CsKTeCl6 (F-43m) (+4.5% biaxial strain in the (111) plane, other dimensions held) was studied in vdW-DF-C09, where its calculated lowest direct band-gap energy E_dir equals 2.499 eV. Within PBE+D3(BJ), Bi2Sb2S3Te3 (Cm, no. 8) (-0.75% strain applied along the [010] axis) is found to have a ΔE vs. the undeformed cell of 0.318 meV per atom and an axial stress under uniaxial loading (tensile positive) of -0.463 GPa. Experimentally, AlSb (F-43m) has a hole mass of 0.4 m_e. Within LDA, wurtzite aluminum antimonide is found to have a hole eff. mass (directional harmonic avg.) of 0.227 mₑ. MoReS4 (molybdenum rhenium sulfide) (Pm, no. 6) (ε_biax = +2% in the (001) plane) was studied in PBE+D3(BJ), where its cell volume per atom equals 17.4 Å³/atom. Within PBEsol, K3ZnCl5 (potassium zinc chloride) (I4/mcm, no. 140) is found to have a D_calc of 2.453 g/cc, a mean NN distance of 2.662 angstrom, a lattice parameter along the a axis of 8.398 angstrom, a c of 13.82 angstrom and a K-site bond distance averaged over the first neighbor shell of 3.319 angstrom. In the lab, unstrained HfS2 (P-3m1) shows a static permittivity of 23.1 (in the basal plane, infrared reflectivity). Within PBE+D3(BJ), 1T-hafnium disulfide (ε_biax = -2% in the (0001) plane) is found to have an ε_s of 31.5. NiGa2S4 (nickel gallium sulfide) (C2/m, no. 12) (+1.5% strain applied along the [010] axis) was studied in rev-vdW-DF2, where its lattice parameter along the a axis equals 6.247 angstrom, its lattice parameter b equals 3.668 angstrom, its c equals 11.97 angstrom, its D_calc equals 3.951 g/cc, its mean NN distance equals 2.283 angstrom and its shortest S nearest-neighbour distance equals 2.234 angstrom. Mn2Ni2OF6 (Fd-3m, no. 227) was studied in r2SCAN, where its calculated E_CBM − E_VBM over the mesh k-points only (may exceed the true E_g, taken as 0 if below 0.1 eV) equals 2.08 eV. WMoS2Se2 (P-6m2) was studied in PET-OMat-S+D3(BJ) (machine-learned potential), where its cell volume per atom equals 18.6 Å³/atom. Within PBEsol, CuZr intermetallic (Cmcm, no. 63) (ε_biax = -3% in the (100) plane) is found to have a near-Fermi-level density of states (DOS, window half-width ≈ 0.2 eV) of 1.013 states/eV per atom, a ⟨v_F⟩ of 2.507 10⁵ m/s, a ΔE vs. the undeformed cell of 17.40 meV per atom and an average in-plane stress (tensile positive) of -4.856 GPa. A sheet of Ga6TeSe2S3 (uniaxial strain of -1.6% parallel to the shortest primitive vector) was studied in r2SCAN, where its effective mass of electrons equals 0.20 mₑ. Within PET-OMat-S+D3(BJ) (machine-learned potential), Cd6ZnSTe6 (Cm) is found to have a cell volume per atom of 32.1 Å³/atom. alpha-germanium nitride (ε_biax = -0.8% in the (0001) plane) was studied in PBEsol, where its calculated lowest direct band-gap energy E_dir equals 2.402 eV. Within MS2, TiCu intermetallic (P-6m2, no. 187) (under 7.5 GPa) is found to have a calculated bandgap of 0.00 eV. MnCl2 (C2/m) (+1.5% shear strain between [010] and [100]) was studied in rev-vdW-DF2 (remark: doubtful), where its hole eff. mass (directional harmonic avg.) equals 2.048 mₑ. Experiment gives unstrained ZnTe (zincblende, F-43m) a density of 5.636 g/cm³. Within PBEsol, ZnTe (zinc telluride) (ε_biax = +0.75% in the (001) plane) is found to have a D_calc of 5.699 g/cc, a mean NN distance of 2.634 angstrom, a shortest Zn nearest-neighbour distance of 2.634 angstrom, a maximum distance from Zn to its first-shell neighbors of 2.634 angstrom and a perpendicular strain ε_⊥ along the (001) normal of -0.850 %. GdSeS (P4/nmm) (+2.25% shear strain between [100] and [001]) was studied in PBE, where its magnetic moment per atom equals 2.30 μB per atom. Within LDA, CrMoO6 (chromium molybdenum oxide) (P4212, no. 90) is found to have a formation enthalpy of -1.94 eV per atom. GaN (gallium nitride) (Fm-3m, no. 225) (lattice fixed to that of ScN) was studied in SCAN (remark: doubtful), where its near-Fermi-level density of states (DOS, window half-width ≈ 0.2 eV) equals 0.054 states/eV per atom. Within rigid-ion Morse (force field), MgZn2O3 (magnesium zinc oxide) (Cm, no. 8) (+0.8% strain applied along the [100] axis) is found to have a ΔE vs. the undeformed cell of 0.222 meV per atom and an axial stress under uniaxial loading (tensile positive) of 0.753 GPa. PtRuNi2Si4 (platinum ruthenium nickel silicide) (Pm, no. 6) was studied in r2SCAN, where its near-Fermi-level density of states (DOS, window half-width ≈ 0.2 eV) equals 0.216 states/eV per atom. HfZrO4 (HZO) (Pc, no. 7) (under 12 GPa) was studied in HSE06@PBE, where its calculated lowest direct band-gap energy E_dir equals 6.272 eV. Measurements on unstrained BN (phase not stated) find a band gap of 6.0 eV (indirect). BN (Fmm2) (-1.2% uniaxial strain along [100]) was studied in GW (G₀W₀@PBE), where its calculated bandgap equals 4.97 eV. wurtzite indium antimonide (ε_biax = +1% in the (11-20) plane) was studied in revPBE+D3(BJ), where its softest optical mode frequency at q = 0 (negative if unstable) equals 23.03 cm⁻¹.